Simulation summary

With r2SCAN+rVV10, we obtain for PbTaNbO₆ [Cm] a mixing enthalpy with respect to C2/m PbNb₂O₆ and C2/m PbTa₂O₆ of -1.060 meV per atom.